Simulation summary

r2SCAN+rVV10 run on clean Mo(110) surface, F atom (bonded to 3 Mo of the surface; one of 3 alike) of the adsorbed product of the step WF4* → WF3* + F* (earlier: WF6 dissociates at its bond to F, then the fragment gives F to the face), surface coverage 0.89 nm⁻² (remark: the product may have lower forms) finished: shortest bond length F-Mo (to the surface) = 2.12 Å, longest bond length F-Mo (to the surface) = 2.30 Å, height above the adsorbate-free surface's top heavy atom = 1.5 Å